Calculated properties

an O vacancy near the interface of SiO2 on the polar faces of 4H-SiC, 1.2 Å into the amorphous SiO2 from interface 2, the C face, (000-1), of 4H-SiC against SiO2, total charge 0, reaction: among the atoms of Si-Si + H2, a step that breaks H-H and forms Si-H and Si-H
functional: RPBE
remark: one path at one site in one model; a more direct path may be much lower; not checked against measurements
energy of the transition state with respect to the neutral site plus free H$_2$: 1.22 eV

near-interface oxygen vacancy in the a-Al$_2$O$_3$/ZnO(11$\bar{2}$0) stack, 2.3 Å into the ZnO from interface 1, total charge 0, reaction: the O vacancy + H2 → 2 H on its cations
functional: r2SCAN+rVV10
remark: one path at one site in one model; more than one step, with one saddle converged; not checked against measurements
energy of the transition state with respect to the neutral site plus free H$_2$: 1.84 eV

a regular Si-O bond near the interface of Si4O5N2 on Si(001), 1.4 Å into the amorphous Si4O5N2 from interface 1, total charge 0, reaction: among the atoms of Si-O + H2, a step that breaks H-H and forms Si-H and O-H
functional: hybrid DFT (HSE06)
remark: one path at one site in one model; a more direct path may be much lower; not checked against measurements
energy of the transition state with respect to the neutral site plus free H$_2$: 2.75 eV